Ga$_{5}$O$_{7}$(OH) (P6$_{3}$mc); HSE06 hybrid DFT; calculated band gap 4.36 eV
Y$_{4}$NS$_{3}$ (I4/mmm); r2SCAN meta-GGA; absorption of a small sphere in water (400 to 700 nm) 48 μm²/μm³; absorption of a small sphere in water (700 to 1350 nm) 5.0 μm²/μm³
LiTlNpSe$_{3}$ (Cmcm), 237Np Mössbauer spectrum; r²SCAN+rVV10; isomer shift against NpAl2 (Np) -1 mm/s
Cs$_{3}$NdAc$_{2}$Te$_{6}$ (C2/m); r²SCAN+rVV10; mean electron mass 0.50 electron masses